Calculated properties

crystal; symmetry; system; theory; remark; mean electron mass [electron masses]
GeMg3O4; Cm, no. 8; -; vdW-DF-cx; -; 0.46
B6O (hexaboron monoxide); R-3m, no. 166; uniaxial strain ε = +1.6% along [1-100]; DFT-PBEsol; -; 0.34
Pb2SSe; R3m, no. 160; -; DFT-PBE; -; 0.50
ZrSiO4 (zirconium(IV) silicate); Cmmm, no. 65; at a pressure of 6 GPa; SCAN; -; 0.61
GeO8Ti2Zr; P2, no. 3; -; DFT-PBE; -; 1.10
θ-aluminium oxide; C2/m, no. 12; (001) plane strained biaxially by -4.5%; DFT (r2SCAN); -; 0.43
AlBP2; P3m1, no. 156; (0001) plane strained biaxially by +2%; DFT (LDA); -; 0.41
GeHf2O6; C2, no. 5; -; DFT-PBEsol; -; 0.63
BaPS3; P21/c, no. 14; -; DFT-PBE; -; 1.20
CdGe2O6Zn; R3, no. 146; -; RPBE+D3; -; 0.20
MgSiP2 (magnesium silicon diphosphide); Pna21, no. 33; -; AM05; -; 0.52
HfO6Sr2Zr; Pmm2, no. 25; in the unit cell of Sr2HfTiO6; DFT (r2SCAN); -; 0.52
GeHf3O8; Pmm2, no. 25; -; DFT-PBEsol; -; 0.45
Pb3HfTi2O9; Cm; -; PBE+rVV10L; -; 0.83
Al2BP3; P3m1, no. 156; -; TPSS; -; 0.36
AlGaN2; P3m1, no. 156; +2% strain along [1-100], no Poisson relaxation; GLLB-SC; -; 0.25
Pb2ScTaO6 (lead scandium tantalum oxide); P4/mmm, no. 123; -; PW91; doubtful; 0.45
rhombohedral lanthanum aluminum oxide; -; -; DFT-PBE; -; 0.97
FeMg3O8Si2; Pmc21, no. 26; -; DFT-PBEsol; doubtful: the gap is so narrow that the bands may be inverted; 4.18
YSc2In2N5; Imm2; +2% biaxial strain in the (001) plane, other dimensions held; DFT (r2SCAN); -; 0.33
HfLaNO2; Pmma, no. 51; -; DFT-PBEsol; -; 0.51
O6Sr2TiZr; P4mm, no. 99; -; DFT-PBEsol; -; 0.63
AgK2S4V; Fddd, no. 70; -; DFT (r2SCAN); -; 4.65
Cs2F6Th; P-62m, no. 189; -; DFT (r2SCAN); -; 1.23